Simulation summary

formula, space group, case, theory, remark, result
GaAs, F-43m, "Cd on Ga's site at the extrinsic stacking fault on (111), charge -1, relative to its site in the bulk on the polar fault's lower-energy side", PBEsol on rescaled r2SCAN geometries (VASP), not checked against measurements; uncertain by about 0.005 eV from the potential step across the fault, relative energy of the site in a cubic-stacked layer 1.2 Å from the fault centre towards the anion-terminated face 0.006 eV; relative energy of the site with local hexagonal stacking 2.0 Å from the fault midplane on the cation-face side -0.013 eV; relative energy of the site in a hexagonally stacked layer 4.5 Å from the fault centre towards the anion-terminated face -0.017 eV
an SnS-type monolayer of GeS, -, "at +2% strain along the armchair axis with the other axis held, relaxed from a polar start", HSE06 on r2SCAN+rVV10 geometries, not checked against measurements, VBM at Γ relative to the vacuum level above -5.600 eV; CB edge position (0.75 of the way from the zone centre to Y) vs. top vacuum level -3.144 eV
Cu2O(100) with 5.6 bridging OH per nm² (a model of copper's native oxide), -, "reaction C3H9OSi* + H2 → C3H10OSi + H* at a full inhibitor layer of (dimethylamino)trimethylsilane (bound by SiMe3(NMe2) + H* → SiC3H9* + C2H7N; 2.8 per nm²), 1.43 nm² cell", rev-vdW-DF2//r2SCAN+rVV10, r2SCAN+rVV10 missed its lab check on layers' densities and losses; a higher saddle may lie on the way, ETS relative to the separated reactants 0.87 eV; largest step barrier relative to a minimum on the path 0.58 eV
single-electron reduction of the [Ru(C2O4)(H2O)4]⁺ cation to its neutral form in water, -, "ligand, in any protonation state: oxalate", r2SCAN-D4/SMD//B3LYP-D4 with 12 explicit outer waters, the method's mean absolute error on like measurements is 0.30 V, standard potential E° vs. SHE -0.52 V
RhI3(ads) on Rh(111), -, -, rev-vdW-DF2, this method missed its lab check on binding energies, Gibbs adsorption energy within the harmonic approximation at 200 °C and 10 Pa -5.16 eV; Gibbs adsorption energy within the harmonic approximation at 300 °C and 10 Pa -4.87 eV; Gibbs adsorption energy within the harmonic approximation at 400 °C and 10 Pa -4.59 eV
RP-phase Sr3Ti2O7 co-doped with 2 La and 2 Na at the Sr site per 2 f.u., -, "lowest arrangement found, stress-free, space group Cc, the ideal Ruddlesden-Popper cell's axes a ≤ b", PBEsol on r2SCAN+rVV10 geometries, this method missed its lab check, optical dielectric constant ε_opt (E ∥ a) 5.38; b-axis optical permittivity 5.38; optical permittivity ε∞ along c 4.76
"hydroxylated α-Al2O3(0001), with 15.3 bridging OH per nm²", -, "etch step *Al + *OH + HCl(g) + H2O(g) → *Al-Cl + H2O(g) + H2O(g) (HCl turning OH into H2O, with H2O as the proton's relay), 1.37 nm² cell", rev-vdW-DF2//r2SCAN+rVV10, not checked against measurements, reaction energy at infinite separation of both reactants and products 0.32 eV; E(adsorbed products) − E(separated reactants) -0.72 eV; E_des of both gaseous products 1.03 eV
Si, Fd-3m, "ordered alloy with B on 1 of 16 Si sites, neutral Si15B cell of symmetry F-43m, in tension along [111], other stresses relaxed", r2SCAN, -, separation of the silicon–boron neighbours most extended by the load at 0% applied tensile strain 2.101 Å; separation of the silicon–boron neighbours most extended by the load at 1% applied tensile strain 2.114 Å; separation of the silicon–boron neighbours most extended by the load at 2.5% applied tensile strain 2.131 Å; separation of the silicon–boron neighbours most extended by the load at 5% applied tensile strain 2.168 Å; separation of the silicon–boron neighbours most extended by the load at 7.5% applied tensile strain 2.222 Å; separation of the silicon–boron neighbours most extended by the load at 10% applied tensile strain 2.289 Å
free pair of neutral chromium and rhodium atoms, -, "lowest electronic state found, relative to the separated-atom limit", scalar-relativistic PBE0, not checked against measurements, interaction potential at an internuclear distance of 0.25 Å 10987.0 eV; interaction potential at an internuclear distance of 0.3 Å 7143.2 eV; interaction potential at an internuclear distance of 0.35 Å 4784.7 eV; interaction potential at an internuclear distance of 0.4 Å 3338.2 eV; interaction potential at an internuclear distance of 0.45 Å 2392.5 eV; interaction potential at an internuclear distance of 0.5 Å 1757.8 eV
elementary step Al(C2H5)I2* + * → Al(C2H5)I* + I* on Al3Ti(110) with Al termination, -, -, rev-vdW-DF2, this method missed its lab check, "forward barrier Ea,fwd, referenced to the adsorbed reactant 0.04 eV; ETS − E(gas-phase reactant) -2.03 eV"
clean Cu(111), -, "Si2Cl6 adsorbed on a full inhibitor layer of butanethiol (bound by BuSH → C4H9S* + ½ H2; 6.1 per nm²), supercell area 1.48 nm², p_gas = 10 Pa", transition-state theory on rev-vdW-DF2//r2SCAN+rVV10, not checked against measurements; with estimated vibrations, "log10 θ_mol,eq (fractional, non-reactive) at 400 °C -11.3"
sandwich of non-crystalline Al2O3 between molybdenum (110) slabs enriched in oxygen by 6.2 atoms per nm², -, Mo atom (bonded to 2 O at 2.06 to 2.23 Å and 7 Mo at 2.60 to 3.25 Å; 2.9 Å from the defect's centre; in the electrode's outer plane) at a Mo vacancy (0.3 Å outside the electrode's outer plane) in a stack, r2SCAN, "one small model of the interface; the stack has a lower, rebuilt form", Bader partial charge q of molybdenum (ground state) 0.49 e
amorphous InGaZnO_x (In/Ga/Zn molar ratio 5/1/6), -, "Zn atom (bonded to 4 O; 3.44 Å from the defect) at an O vacancy holding one H (charge -1; as H on metal; the missing O was bonded to 1 In, 1 Ga and 2 Zn; nearest metals Zn at 2.0 Å, In at 2.1 Å, Zn at 2.3 Å, Ga at 2.4 Å and Zn at 2.9 Å)", HSE06 on r2SCAN geometries, "such values missed their lab check; a learned potential made the glass; it may ionize in a larger cell; metals trap two of the electrons, and in HSE06 such forms are almost never as stable as charge +1; the sign means little, as η is near 1", ⁶⁷Zn quadrupole coupling C_Q (eQV_zz/h) -26.1 MHz
Si–H bond cleavage by H2O in the Si(GeH3)2F–H cluster model of SiGe in aqueous solution, -, "+3 explicit H2O, pure H2O, associative", ωB97M-V/SMD//B3LYP-D4, this method missed its lab check, "complexation free energy at 25 °C (reactant complex minus separated reactants) 16.4 kJ/mol; free energy ΔG of the reaction intermediate referenced to infinitely separated reactants (adduct, 25 °C) 70.5 kJ/mol; Gibbs free energy ΔG at 25 °C of the second transition state, in which the Si–H bond breaks and hydrogen is transferred, referenced to infinitely separated reactants 79.6 kJ/mol; Gibbs free energy of the product complex relative to the separated reactants at 25 °C -64.8 kJ/mol"
gaseous Ge(hmds), -, name: (bis(trimethylsilyl)amido)germanium, PBE0-D3(BJ)//ωB97X-D3(BJ), not checked against measurements, vertical IP 6.11 eV; IE_ad 5.66 eV; vertical electron affinity 0.51 eV; adiabatic electron affinity 0.87 eV; VDE (anion) 1.14 eV
"Ge dangling bond with three Ge back-bonds in the near-interface region of Ge(001) covered by GeO2, model 2", -, distance from interface 2 into the Ge: 0.0 Å, HISS, one site in one model; one charge is only metastable; the same calculation in HSE06 failed its lab check on Si and SiC, "E(+1/0) − EV, with EV of Ge -0.30 eV"
zinc-blende SiC, -, Ca_Si, G₀W₀@r2SCAN + r2SCAN relaxation energies, a charge may not be stable; not converged with the cell's size; not checked against measurements, ε(-/2-) − Ev 1.96 eV
InGaZnO4 in the amorphous phase, -, "O atom (bonded to 1 In, 1 Ga and 2 Zn; 3.03 Å from the defect) at an O vacancy (charge 0; the missing O was bonded to 1 In, 1 Ga and 1 Zn; nearest metals In at 1.6 Å, Ga at 1.6 Å, Zn at 2.7 Å, Zn at 3.1 Å and Ga at 3.4 Å)", LAK on r2SCAN geometries, such values missed their lab check; a learned potential made the glass, ¹⁷O quadrupole coupling constant (C_Q) 1.90 MHz
the reaction CH3C(O)NCH* + O* → CH3C(O)NC* + OH* on Ir(111), -, -, rev-vdW-DF2, this method missed its lab check, E_act vs. separately adsorbed reactants 1.47 eV
"missing O atom with N added, near the boundary of amorphous SiO2 on amorphous InGaZnO4 (model 2)", -, "depth in a-SiO2 = 0.5 Å, relative to interface 2", HSE06, one site in one model; this method missed its lab check, "isotropic part of the 14N hyperfine tensor at the atom with the largest spin, charge state +2 33.3 MHz"
gas-phase negative ion formation via e⁻ + SiH3Br → SiH3⁻ + Br, -, -, r2SCAN-D4//ωB97X-D3(BJ), not checked against measurements, thermodynamic threshold energy at 0 K 2.56 eV
surface reaction CH3C(N)NH2_ads → CH3C(N)NH_ads + H_ads on single-crystal Co(0001), -, -, r2SCAN+rVV10//rev-vdW-DF2, the same calculation in rev-vdW-DF2 missed its lab check, "forward barrier Ea,fwd, referenced to the adsorbed reactant 1.09 eV"
Ta substituting for one Mo atom at a depth of 4.1 Å in Si-terminated Mo3Si(110), -, -, r2SCAN+rVV10 on rescaled rev-vdW-DF2 geometries, the same calculation in rev-vdW-DF2 missed its lab check on pure metals, "ΔE_sub (Ta from Ta(s), Mo to Mo(s)) -0.22 eV"
N on O's site in amorphous Ga-Zn oxide (Ga:Zn = 5:1), -, "at an O site originally bonded to Ga at 1.85 Å, Ga at 1.85 Å, Ga at 1.89 Å, Fermi level at the conduction band minimum, against ½N2 and ½O2", HISS, "a learned potential made the glass; not checked against measurements, and a related check on crystals missed; one site in one model", "defect formation energy, q = +1 5.87 eV; defect formation energy, q = -1 2.78 eV"